| Formula | Symmetry | System | Method | Typical dNN(Sb–Sb) [angstrom] | Typical nearest-neighbor distance from Sb to Ru [angstrom] | Typical dNN(Ru–Ru) [angstrom] |
|---|---|---|---|---|---|---|
| Ru | P63/mmc | Sb randomly substituted for Ru, N_defects/N_sites = 12.0/100 | GGA-PBEsol | 2.95 | 2.63 | 2.59 |